Simulation summary

Within rev-vdW-DF2, the MoSi2(110) surface step MoOBr2(a) → MoOBr(a) + Br(a) (tetragonal phase, Mo/Si-terminated) (remark: this method missed its lab check) is found to have an activation energy from the adsorbed reactant of 0.74 eV.
Within DFT-r2SCAN, a Ga atom (with a share of the trapped electrons; neighbours O at 1.90, 1.90, 2.02 and 2.18 Å; nearest metal In at 2.65 Å; 1.71 Å from the defect) at an O vacancy with one H 3.3 Å away (charge -1; as H on metal; the missing O was bonded to 1 In and 2 Ga; the metals nearest to the vacant site are In at 1.5 Å, Ga at 1.7 Å, Ga at 2.7 Å, Ga at 3.5 Å and In at 3.7 Å) in a-InGaO (In:Ga = 1:1) (remark: not checked against measurements; a learned potential made the glass; metals trap two of the electrons, and in HSE06 such forms are almost never as stable as charge +1; without the cell's charged background, about 0.2 eV higher per unit of positive charge; with the core hole its sign may differ) is found to have a Ga 1s binding energy shift without final-state effects, relative to the Ga average in the defect-free film of 0.14 eV and a Ga 1s BE shift (initial state only, same atom, defective minus pristine) of 0.20 eV.
Within r2SCAN-D4/SMD//B3LYP-D4, water attack on cluster-modeled SiGe (Si(GeH3)3-OH) with Si-O bond rupture in aqueous solution (pure water, 3 explicit water molecules added, via the associative pathway) (remark: this method missed its lab check) is found to have a ΔGRC relative to isolated reactants (T = 25 °C) of 8.9 kJ/mol, a Gibbs free energy of the intermediate (adduct) relative to the separated reactants at 25 °C of 72.4 kJ/mol and a ΔGPC relative to isolated reactants (T = 25 °C) of 6.8 kJ/mol.
Within DFT-r2SCAN, a Ga atom (neighbours O at 1.86, 1.87 and 1.91 Å; nearest metal Zn at 3.03 Å; 2.13 Å from the defect) with the most spin in its sphere at an O vacancy holding one H (charge 0; as H on metal; the missing O was bonded to 1 In, 1 Ga and 1 Zn; nearest metals Ga at 2.1 Å, Zn at 2.2 Å, In at 2.2 Å, Zn at 3.3 Å and Zn at 3.5 Å) in In-Ga-Zn oxide (amorphous, 1:3:6 metal atomic ratio) (remark: not checked against measurements; a learned potential made the glass; it may ionize in a larger cell; this method's Ga and In couplings were 30 to 70% too small in two measured radicals; the isotropic part lacks core polarization; this form is never the stable one in HSE06) is found to have an isotropic ⁶⁹Ga hyperfine interaction A_iso of 3758 MHz, a ⁶⁹Ga hyperfine tensor principal component with the smallest absolute value of 3679 MHz, a gallium-69 principal hyperfine parameter A of intermediate magnitude of 3681 MHz and a ⁶⁹Ga HFC tensor principal value of greatest magnitude of 3915 MHz.